BaSb2B4O12 (#15), 600 K by r²SCAN -> median free path (heat carriers) 6.1 nm, median speed (heat carriers) 2.4 km/s, median lifetime (heat carriers) 2.6 ps
Gd6OsO12 (#148) by r²SCAN (remark: may be too low, without LO-TO splitting) -> highest phonon frequency 730 cm-1
chalcopyrite GaAlAs2 by r²SCAN -> nearest neighbours (Al–As) 2.46 Å, nearest neighbours (Ga–As) 2.46 Å
AgAlSe2 (#84), electrons in the conduction band by HSE06+SOC -> highest power factor over relaxation time (with a coefficient of at least 100 microvolt per K, 300 K) 3.7 ×10¹⁰ W/(m K² s), highest power factor over relaxation time (with a coefficient of at least 100 microvolt per K, 600 K) 11 ×10¹⁰ W/(m K² s)
Sc2Hf2O7 (#12) by r²SCAN -> highest polar longitudinal frequency 1001 cm-1
LiNi2Sn (#225) by PBEsol+SOC -> plasma energy 6.4 eV, root mean square Fermi speed 0.59 ×10⁶ m/s, states of both spins at Fermi level 0.58 per eV per atom, electron phonon coupling lambda 0.33, transport electron phonon coupling 0.36, phonon energy below which half of the transport coupling lies 9.4 meV
Ta2FePtSn2 (I-42d) by r²SCAN (remark: without LO-TO splitting) -> highest zone-center phonon 288 cm⁻¹
BiRuTe (#14) by HSE06+SOC -> undoped Seebeck coefficient (best conducting, 600 K) 180 μV/K, undoped Seebeck coefficient (best conducting, 900 K) 166 μV/K, undoped Seebeck coefficient (second, 600 K) -26 μV/K, undoped Seebeck coefficient (second, 900 K) 18 μV/K, undoped Seebeck coefficient (third, 600 K) 222 μV/K, undoped Seebeck coefficient (third, 900 K) 119 μV/K